At the r2SCAN+D3(BJ)-ATM level, orthorhombic CaSO in Imm2, orthorhombic shows a calculated direct band gap of 2.268 eV.
At the HSE12s level, rhombohedral C6H12N3OP in R3m, rhombohedral (under 2 GPa) shows a calculated direct band gap of 5.779 eV and a direction-averaged hole mass mh (harmonic mean) of 1.819 mₑ.
At the DSH level, monoclinic Sr2ZrTiO6 in C2/m, monoclinic shows a calculated direct band gap of 5.428 eV.
At the PBEsol level, orthorhombic TiOF2 in Cmmm, orthorhombic (lattice parameters set to NbOF2 values) shows a calculated direct band gap of 1.724 eV.
According to HISS+SOC, monoclinic TiMo2S3Se3 in Cm, monoclinic has a calculated direct band gap of 0.759 eV.
According to r2SCAN, trigonal CsTlZn2Sb2 in P-3m1, trigonal has a calculated direct band gap of 0.895 eV.
According to HSE06, LaScCu2O4 in P-3m1 has a calculated direct band gap of 3.679 eV, a Voigt–Reuss–Hill shear modulus of 29.93 GPa, a VRH-averaged elastic modulus E of 82.85 GPa, a c11 of 159.0 GPa, a c12 of 78.84 GPa and a c13 of 90.49 GPa.
According to HSE06, hexagonal PbZnSSe in P63mc, hexagonal has a calculated direct band gap of 2.335 eV.
At the TPSSh level, monoclinic C5FeS5 in C2/c, monoclinic shows a calculated direct band gap of 2.808 eV.
According to PBEsol0, tetragonal YBiO4 in I41/amd, tetragonal has a calculated direct band gap of 3.121 eV.
According to B3LYP, triclinic Ge4RuP4 in P1, triclinic has a calculated direct band gap of 2.567 eV.
At the HSE06 level, rhombohedral Hg2Zn3Te5 in R3m, rhombohedral shows a calculated direct band gap of 0.971 eV.